First-principles data

Within PBEsol, Cu2 Sr1 Te2 (No. 139) (-2.4% [100] uniaxial strain) is found to have a lowest optical phonon at the zone centre (negative if imaginary) of 43.31 cm⁻¹.
Within PBEsol, Ca1 F6 Li1 Y1 (No. 143) is found to have a lowest optical phonon at the zone centre (negative if imaginary) of 135.5 cm⁻¹, a mean electronic relative permittivity of 2.506, a long-wavelength refractive index (mean over directions) of 1.583 and a birefringence (extraordinary less ordinary index) of 0.019.
VPd3 (Pm-3m) (+2.25% uniaxial strain along [111], other dimensions held) was studied in PET-OMat-S (machine-learned potential) (remark: not the ground state), where its lowest optical phonon at the zone centre (negative if imaginary) equals 117.4 cm⁻¹.
CsRbPb2STe2 (Cm) (+3.6% shear strain between [001] and [010]) was studied in PBEsol, where its lowest optical phonon at the zone centre (negative if imaginary) equals 16.07 cm⁻¹.
Cu3 Mg2 S4 Te1 (No. 160) was studied in PET-OMat-S (machine-learned potential), where its lowest optical phonon at the zone centre (negative if imaginary) equals 20.87 cm⁻¹.
Within SevenNet-0 (machine-learned potential), Ag1 Eu1 F1 Se1 (No. 129) is found to have a lowest optical phonon at the zone centre (negative if imaginary) of 36.43 cm⁻¹.
Within PBEsol, Ta2Mn2Ir3Rh (Fmmm) (remark: doubtful: it relaxed to a cell whose proportions differ from the given one's by over 8%) is found to have a lowest optical phonon at the zone centre (negative if imaginary) of 76.12 cm⁻¹.
Fe3 Ge2 Sn1 (No. 191) (-0.5% [11-20] uniaxial strain) was studied in r²SCAN, where its lowest optical phonon at the zone centre (negative if imaginary) equals 68.12 cm⁻¹.